r²SCAN run on trigonal Ti₉C₂N₄ (space group P3̄c1) finished: energy of formation = -1.34 eV/atom
r²SCAN run on Sr3Sc4O9 (space group R3) finished: energy of formation = -3.53 eV/atom
r²SCAN run on orthorhombic La₂Ni₂Ge (space group Immm) finished: energy of formation = -0.54 eV/atom
r²SCAN run on tetragonal Sc₆Ni₂Ru (space group I4/mcm) finished: energy of formation = -0.35 eV/atom
HSE06 run on orthorhombic MgSn₂O₅ (space group Cmcm) finished: energy of formation = -1.93 eV/atom
r²SCAN run on orthorhombic Ca₅Ga₆O₁₄ (space group Cmc2₁) finished: energy of formation = -2.59 eV/atom
r²SCAN run on orthorhombic Co₅B₁₆ (space group Pmma) finished: energy of formation = -0.11 eV/atom
r²SCAN+U run on triclinic CuMgP₂O₇ (space group P1̄) finished: energy of formation = -2.40 eV/atom